First-principles data

With hybrid DFT (HSE06), we obtain for Ag2PtBr6 [R-3] a theoretical band gap of 2.06 eV.
Calculations on Li2(HF)2(HF2)2·H2O [C2] (orbitals: F H Li O) with r²SCAN+rVV10 yield a theoretical band gap of a free layer of 8.31 eV.
Calculations on YFe2Co3 [P6/mmm] with DFT (r2SCAN) yield a volume of 14.2 Å³/atom.
With an optimally tuned hybrid (PBE-based, with a spin-orbit correction), we obtain for Cs2PdSe4 [C2/m] a theoretical excess of the least direct gap over the band gap, by the optimally tuned hybrid of 0.28 eV.
With DFT-PBE, we obtain for TiVO3 [R3c] a largest atomic moment of 1.48 μB, a magnetisation of 0.00 T and a lead of parallel spins over the best other order of -169 meV per magnetic atom.
With r²SCAN+rVV10, we obtain for Cs2PbSn [Pmmn] a volume of 48.1 Å³/atom.
With PBEsol against the same mixture, we obtain for Be4ReN5 [Cc] (compare: mixture) an energy in PBEsol above the mixture of its competing phases of 65 meV per atom.
Calculations on NiPd2Zn [P4/mmm] with DFT (r2SCAN) yield a volume of 13.4 Å³/atom.